With HSE06, we obtain for Se substituting for O (site 3 of 3) in Ca6O5F [C2/m] (1 in 15) an electronic density of states near the Fermi level (within about 0.4 eV) of 0.192 states/eV per atom.
With HSE06, we obtain for tungsten replacing scandium (site 2 of 2) in Sc$_{4}$ZnC$_{2}$Bi [P$\bar{6}$m2, hexagonal] (1 in every 16 substituted) an electronic density of states near the Fermi level (within about 0.4 eV) of 0.412 states/eV per atom.
With OFR2, we obtain for Hf$_{5}$Al$_{11}$ [P4mm, tetragonal] an electronic density of states near the Fermi level (within about 0.4 eV) of 0.374 states/eV per atom.
Calculations on GaSiTe$_{4}$ [I$\bar{4}$, tetragonal] with HSE06 yield an electronic density of states near the Fermi level (within about 0.4 eV) of 0.577 states/eV per atom.
With PBEsol, we obtain for BaAgZn$_{2}$ [R3m, rhombohedral] an electronic density of states near the Fermi level (within about 0.4 eV) of 0.594 states/eV per atom.
With WC, we obtain for LaAg$_{3}$Al$_{2}$ [P6/mmm, hexagonal] an electronic density of states near the Fermi level (within about 0.4 eV) of 0.579 states/eV per atom.
Calculations on a neutral Cr vacancy (site 1 of 3) in Cr3HfTi2N6 [P3m1] (48-atom cell) with PBEsol yield an electronic density of states near the Fermi level (within about 0.4 eV) of 0.446 states/eV per atom, a spin polarisation in the vicinity of the Fermi level of 18.19 %, a net μ$_{spin}$ per cell of 23.29 μ_B and a largest on-site spin moment of 2.220 μ_B.
With WC, we obtain for a neutral Mn vacancy in Hf3MnIr2 [P4/mmm] (24-atom cell) an electronic density of states near the Fermi level (within about 0.4 eV) of 0.550 states/eV per atom.
With LDA, we obtain for pyrite-type RuO$_{2}$ an electronic density of states near the Fermi level (within about 0.4 eV) of 0.547 states/eV per atom.
With PBEsol, we obtain for Sc3SiSe2 [C2/c] an electronic density of states near the Fermi level (within about 0.4 eV) of 0.320 states/eV per atom.
With HSE12s, we obtain for SrCuGe$_{2}$ [P2$_{1}$/m, monoclinic] an electronic density of states near the Fermi level (within about 0.4 eV) of 0.276 states/eV per atom.
Calculations on AgRhF$_{5}$ [C2/c, monoclinic] with r2SCAN+rVV10 yield an electronic density of states near the Fermi level (within about 0.4 eV) of 0.455 states/eV per atom, a spin polarisation in the vicinity of the Fermi level of -67.53 % and a largest on-site spin moment of 0.418 μ_B.
Calculations on cadmium replacing indium (next to 4 As) in In$_{4}$AlN$_{2}$As$_{3}$ [Cm, monoclinic] (1 in every 12 substituted) with r2SCAN+SOC yield an electronic density of states near the Fermi level (within about 0.4 eV) of 0.129 states/eV per atom.
Calculations on Br substituting for Te (next to 3 Ta) in HfTaS2Te2 [P3m1] (25% Br) with PBEsol yield an electronic density of states near the Fermi level (within about 0.4 eV) of 0.471 states/eV per atom.
Calculations on a neutral missing yttrium atom in MgY$_{2}$In$_{9}$ [P4/mmm, tetragonal] (supercell size: 24 atoms) with PBEsol yield an electronic density of states near the Fermi level (within about 0.4 eV) of 0.463 states/eV per atom.
Calculations on Sc$_{2}$PtPd [Fm$\bar{3}$m, cubic] with optB88-vdW yield an electronic density of states near the Fermi level (within about 0.4 eV) of 0.692 states/eV per atom.
With r2SCAN, we obtain for niobium replacing scandium in Sc$_{4}$Rh$_{7}$Ge$_{6}$ [Im$\bar{3}$m, cubic] (1 in every 8 substituted) an electronic density of states near the Fermi level (within about 0.4 eV) of 0.408 states/eV per atom.
With HSE06, we obtain for a neutral missing scandium atom (14-fold site) in Sc$_{4}$CSb$_{2}$ [I4/mmm, tetragonal] (supercell size: 35 atoms) an electronic density of states near the Fermi level (within about 0.4 eV) of 0.557 states/eV per atom.
Calculations on Ni substituting for Co (next to 12 Co) in Ru2RhCo5 [P3m1] (20% Ni) with HISS yield an electronic density of states near the Fermi level (within about 0.4 eV) of 0.371 states/eV per atom, a spin polarisation in the vicinity of the Fermi level of -29.59 %, a net μ$_{spin}$ per cell of 12.6 μ_B and a largest on-site spin moment of 2.316 μ_B.
Calculations on Mn substituting for Co in Co2B [I4/mcm] (1 in 16) with PBEsol yield an electronic density of states near the Fermi level (within about 0.4 eV) of 1.031 states/eV per atom, a spin polarisation in the vicinity of the Fermi level of -39.61 %, a net μ$_{spin}$ per cell of 15.29 μ_B and a largest on-site spin moment of 2.027 μ_B.
Calculations on ZrTiWTe$_{6}$ [P312, trigonal] with rev-vdW-DF2 yield an electronic density of states near the Fermi level (within about 0.4 eV) of 0.624 states/eV per atom.
Calculations on nickel replacing zinc in CaZn$_{2}$Ga$_{3}$ [P6/mmm, hexagonal] (1 in every 12 substituted) with HSE06 yield an electronic density of states near the Fermi level (within about 0.4 eV) of 0.283 states/eV per atom.
Calculations on a neutral hafnium antisite on the antimony site in Hf$_{5}$CuSb$_{3}$ [P6$_{3}$/mcm, hexagonal] (supercell size: 36 atoms) with r2SCAN+D3(BJ)-ATM yield an electronic density of states near the Fermi level (within about 0.4 eV) of 0.571 states/eV per atom.
With r2SCAN+SOC, we obtain for tungsten replacing calcium in infinite-layer CaCuO$_{2}$ (x_W = 25%) an electronic density of states near the Fermi level (within about 0.4 eV) of 0.418 states/eV per atom.